DFT results

Within r2SCAN with spin–orbit coupling, KInSiS$_4$ (Cmcm) is found to have a spin-splitting energy ΔE (VB) of 0.00 meV, a k-linear spin-splitting coefficient of the valence band of 0.00 eV Å, a conduction-band spin splitting Δ$_c$ of 0.00 meV and a spin-splitting strength α in the conduction band of 0.00 eV Å. Ir$_2$In$_2$Ga (Immm) was studied in DFT-r2SCAN, where its rigidity modulus equals 63.1 GPa, its Young's modulus equals 167 GPa, its lateral contraction ratio ν equals 0.32, its D$_{calc}$ equals 12.7 g cm⁻³, its bulk modulus of elasticity equals 154 GPa and its universal elastic anisotropy (A$_U$) equals 0.55. Within r2SCAN+rVV10, VSbO$_2$F$_6$ (P$\bar{1}$) is found to have a Sb quadrupolar coupling magnitude of 107 MHz and a highest zero-field quadrupole resonance frequency of the Sb nuclei of 31.2 MHz. Within DFT-r2SCAN, Li4PdSn (Cmcm) is found to have a total DOS at the Fermi energy calculated with SOC of 0.26 per eV per atom.